Computed values

Al3Ni [Pnma], 0.2 at.% excess Ni / RPBE + transition-state theory with r2SCAN vibrations (remark: the same calculation in r2SCAN missed its lab check on diffusion in compounds; leaves out a mechanism that could be faster; a lower path may exist) / -d ln D/d(1/kBT) at 300 °C, D being the net-transport (not tracer) diffusivity of Al along a 1.63 eV / log10 D_Al (cm²/s) at 100 °C, ∥ a, net transport, not tracer -24.1 / log10 D_Al (cm²/s) at 300 °C, ∥ a, net transport, not tracer -16.4 / log10 D_Al (cm²/s) at 400 °C, ∥ a, net transport, not tracer -14.3
AuAl [No. 11], 0.2 at.% excess Au, monoclinic angle β = 92° / PBEsol + transition-state theory with r2SCAN vibrations (remark: the same calculation in r2SCAN missed its lab check on diffusion in compounds; a lower path may exist) / Arrhenius activation energy at 300 °C of the net-transport (not tracer) diffusivity of Al (across (100)) 1.38 eV / log10 of the net-transport (not tracer) diffusivity of Al in cm²/s at 100 °C (across (100)) -20.9 / log10 of the net-transport (not tracer) diffusivity of Al in cm²/s at 300 °C (across (100)) -14.4 / log10 of the net-transport (not tracer) diffusivity of Al in cm²/s at 400 °C (across (100)) -12.6